At the rev-vdW-DF2 level, monoclinic (H3O)Cl3 [Cm] shows a calculated direct gap Eg^dir of 2.66 eV.